{"formula": "MgHgSeTe", "sg": "Pmm2", "xc": "LDA", "m_h* (harmonic average over directions) [m_0]": 0.126}
{"formula": "ordered MoS₁.₅Se₀.₅", "sg": "Pmm2", "case": "+3.6% biaxial strain in the (010) plane", "xc": "GFN1-xTB (tight binding)", "remark": "doubtful: it relaxed to a cell whose proportions differ from the given one's by over 8%", "m_h* (harmonic average over directions) [m_0]": 1.306, "energy relative to the unstrained structure [meV per atom]": 25.07, "mean biaxial stress (tension positive) [GPa]": 5.702}
{"formula": "SrFe₂HfO₆", "sg": "R3", "case": "+3% biaxial strain in the (0001) plane, other dimensions held", "xc": "r2SCAN", "m_h* (harmonic average over directions) [m_0]": 2.883, "maximum spin magnetic moment on a single atom [Bohr magnetons]": 3.997, "energy relative to the unstrained structure [meV per atom]": 24.94, "mean biaxial stress (tension positive) [GPa]": 10.83}
{"formula": "Gd₂O₂Se", "sg": "P3̄m1", "case": "-3.6% uniaxial strain along [0001]", "xc": "PBE", "m_h* (harmonic average over directions) [m_0]": 0.721, "maximum spin magnetic moment on a single atom [Bohr magnetons]": 6.770, "energy relative to the unstrained structure [meV per atom]": 10.84, "uniaxial tensile stress (negative in compression) [GPa]": -5.086}
{"formula": "PbHgSSe", "sg": "P3m1", "xc": "mBJ", "m_h* (harmonic average over directions) [m_0]": 0.873}
{"formula": "MgCd₂S₃", "sg": "Pmn2₁", "xc": "PBEsol", "m_h* (harmonic average over directions) [m_0]": 0.608}
{"formula": "KLaNBr", "sg": "R3m", "xc": "PBEsol", "remark": "doubtful", "m_h* (harmonic average over directions) [m_0]": 1.416}
{"formula": "RbO₄Cl", "sg": "F4̄3m", "case": "+2.4% biaxial strain in the (001) plane", "xc": "mBJ", "remark": "doubtful", "m_h* (harmonic average over directions) [m_0]": 5.715}